DFT results

Task: estimate the the study of a defect (r2SCAN+rVV10, against HSE06's band edges) result for Cd incorporated on the In sublattice (Cd_In) in In1 Na1 S2 in R-3m.
Answer: E_f(defect) at EF = (EV + EC)/2 for the most favorable chemical potentials 0.08 eV

Task: estimate the the study of a defect (r2SCAN, against HSE06's band edges) result for a Na interstitial defect (Na_i) in Al4 Be1 Mg1 N8 Si2 in Pm.
Answer: E_f(defect) at EF = (EV + EC)/2 for the most favorable chemical potentials 4.35 eV and formation energy of interstitial Na at mid-gap, referenced to elemental Na 4.35 eV

Task: estimate the the study of a defect (r2SCAN, against HSE06's band edges) result for a F interstitial defect (F_i) in O5 Sc2 Ti1 in Cmc2_1.
Answer: E_f(defect) at EF = (EV + EC)/2 for the most favorable chemical potentials 0.99 eV and formation energy of interstitial F at mid-gap, referenced to elemental F -2.13 eV

Q: What does the study of a defect (r2SCAN, against HSE06's band edges) give for interstitial H in RbGa3O5 in Pna21?
A: The E_f(defect) at EF = (EV + EC)/2 for the most favorable chemical potentials is -0.50 eV.

Q: What does the study of a defect (r2SCAN, against HSE06's band edges, with one trapped carrier's self-interaction removed) give for Rb on Sr's site in tetragonal SrTiO3 in I4/mcm?
A: The E_f(defect) at EF = (EV + EC)/2 for the most favorable chemical potentials is 0.81 eV.

Q: What does the study of a defect (r2SCAN, against HSE06's band edges) give for a H interstitial defect (H_i) in alpha-gallium oxide?
A: The E_f(defect) at EF = (EV + EC)/2 for the most favorable chemical potentials is 0.55 eV.

Task: estimate the the study of a defect (r2SCAN+rVV10, against HSE06's band edges) result for P incorporated on the S sublattice (P_S) in Cd1 Ga1 Li1 S3 in Cc.
Answer: E_f(defect) at EF = (EV + EC)/2 for the most favorable chemical potentials 1.03 eV

Q: What does the study of a defect (r2SCAN, against HSE06's band edges, with one trapped carrier's self-interaction removed) give for interstitial F in CoGaAl2O6 in Cm?
A: The E_f(defect) at EF = (EV + EC)/2 for the most favorable chemical potentials is 2.31 eV and the formation energy of interstitial F at mid-gap, referenced to elemental F is -0.49 eV.

Task: estimate the the study of a defect (r2SCAN, against HSE06's band edges) result for P incorporated on the S sublattice (P_S) in Al1 Cu1 Ga1 Rb1 S4 in C2/c.
Answer: E_f(defect) at EF = (EV + EC)/2 for the most favorable chemical potentials 0.65 eV and photon energy at the acceptor emission maximum 1.24 eV

Task: estimate the the study of a defect (r2SCAN, against HSE06's band edges) result for P incorporated on the S sublattice (P_S) in La1 S2 Sc1 Se1 in Pnma.
Answer: E_f(defect) at EF = (EV + EC)/2 for the most favorable chemical potentials 1.00 eV

Q: What does the study of a defect (r2SCAN, against HSE06's band edges) give for a H interstitial defect (H_i) in Bi2 Cu3 La1 O3 S3 in Pmmn?
A: The E_f(defect) at EF = (EV + EC)/2 for the most favorable chemical potentials is 1.81 eV.

Task: estimate the the study of a defect (r2SCAN, against HSE06's band edges) result for a Cu interstitial defect (Cu_i) in ordered Ga0.25Al0.75N in P3m1.
Answer: E_f(defect) at EF = (EV + EC)/2 for the most favorable chemical potentials 4.78 eV and formation energy of interstitial Cu at mid-gap, referenced to elemental Cu 4.74 eV

Q: What does the study of a defect (r2SCAN+rVV10, against HSE06's band edges) give for a H interstitial defect (H_i) in Ag1 Bi1 Cs2 Se3 in P2_13?
A: The E_f(defect) at EF = (EV + EC)/2 for the most favorable chemical potentials is 1.34 eV and the formation energy of interstitial H⁺ with the Fermi level at the valence band maximum is 0.28 eV.

Task: estimate the the study of a defect (r2SCAN, against HSE06's band edges) result for a H interstitial defect (H_i) in ordered GaSb0.5P0.5 in I-42d.
Answer: E_f(defect) at EF = (EV + EC)/2 for the most favorable chemical potentials 2.02 eV

Q: What does the study of a defect (r2SCAN+rVV10, against HSE06's band edges) give for Na on Ca's site in Ca4PBr5 in P21/m?
A: The E_f(defect) at EF = (EV + EC)/2 for the most favorable chemical potentials is -0.61 eV.

Task: estimate the the study of a defect (r2SCAN, against HSE06's band edges) result for As incorporated on the Te sublattice (As_Te) in Be3 Te4 Zn1 in P6_3mc.
Answer: E_f(defect) at EF = (EV + EC)/2 for the most favorable chemical potentials -0.11 eV

Task: estimate the the study of a defect (r2SCAN, against HSE06's band edges) result for a H interstitial defect (H_i) in Al3 K1 O5 in P2_12_12_1.
Answer: E_f(defect) at EF = (EV + EC)/2 for the most favorable chemical potentials 0.83 eV

Task: estimate the the study of a defect (r2SCAN+rVV10, against HSE06's band edges) result for interstitial H in CdSnTe2 in R3m.
Answer: E_f(defect) at EF = (EV + EC)/2 for the most favorable chemical potentials 1.56 eV

Q: What does the study of a defect (r2SCAN, against HSE06's band edges) give for a H interstitial defect (H_i) in wollastonite-type calcium metagermanate?
A: The E_f(defect) at EF = (EV + EC)/2 for the most favorable chemical potentials is 0.13 eV.

Task: estimate the the study of a defect (r2SCAN, against HSE06's band edges, with one trapped carrier's self-interaction removed) result for a H interstitial defect (H_i) in Ba3 S1 Si4 in I4/mcm.
Answer: E_f(defect) at EF = (EV + EC)/2 for the most favorable chemical potentials 1.02 eV

Task: estimate the the study of a defect (r2SCAN, against HSE06's band edges) result for Ni incorporated on the Cu sublattice (Ni_Cu) in Al4 Cu2 S7 in C2.
Answer: E_f(defect) at EF = (EV + EC)/2 for the most favorable chemical potentials 0.35 eV

Q: What does the study of a defect (r2SCAN, against HSE06's band edges, with one trapped carrier's self-interaction removed) give for Mg incorporated on the Al sublattice (Mg_Al) in Al1 In1 S3 in P6_1?
A: The E_f(defect) at EF = (EV + EC)/2 for the most favorable chemical potentials is 0.82 eV.

Q: What does the study of a defect (r2SCAN+rVV10, against HSE06's band edges) give for a H interstitial defect (H_i) in orthorhombic palladium disulfide in Pbca?
A: The E_f(defect) at EF = (EV + EC)/2 for the most favorable chemical potentials is 1.42 eV.

Task: estimate the the study of a defect (r2SCAN, against HSE06's band edges) result for interstitial H in Be31ZnC16 in I-43m.
Answer: E_f(defect) at EF = (EV + EC)/2 for the most favorable chemical potentials 2.92 eV